ordered ScTa₀.₅Nb₀.₅O₄ (P2), -1.5% uniaxial strain parallel to [001] by PBE -> volume 11.8 Å³ per atom